Simulation summary

VZn$_{2}$Al (#123), -3% biaxial strain in the (100) plane, other dimensions held by DFT (LDA) (remark: without LO-TO splitting) => top zone-centre optical mode 389 cm⁻¹
Co (#227) by DFT (LDA) (remark: without LO-TO splitting) => top zone-centre optical mode 496 cm⁻¹